Al₂GaCa₂ (010) (C2/m), slab thickness = 4.5 Å | HSE03 | work function: 3.20 eV
IrCuS₂ (112̄0) (R3̄m), slab thickness = 3.6 Å | PBEsol | work function: 4.82 eV
Al₆CuNiPt₂ (010) (Cm), slab thickness = 8.3 Å | r2SCAN | work function: 4.76 eV
TaW4Ir5 (P4/mmm), (110) surface, 5.9 Å film | r²SCAN+rVV10 | work function: 4.91 eV